Computed values

hydroxylated monoclinic ZrO2(-111), with 4.5 bridging OH per nm², surface Zr atom (bonded to 7 O; 2.0 Å below the surface's top heavy atom; one of 6 alike)
functional: r2SCAN+rVV10
length of the shortest zirconium–oxygen bond: 2.05 Å
length of the longest zirconium–oxygen bond: 2.25 Å